Q: What does PET-OMat-S (machine-learned potential) give for MgSn2HgSe4 (magnesium tin mercury selenide) (P2/m, No. 10)?
A: The volume is 25 Å³ per atom.

Q: What does DFT-PBEsol give for intermetallic NiCo2CuSn4 (C2/m, No. 12)?
A: The density of states within about 0.2 eV of the Fermi level is 0.618 states/eV per atom, the shear modulus (Hill average) is 51.82 GPa, the Young's modulus (Hill average) is 136.6 GPa, the Poisson's ratio (Hill average) is 0.318, the longitudinal speed of sound in a polycrystal is 4.704 km/s and the transverse speed of sound in a polycrystal is 2.431 km/s.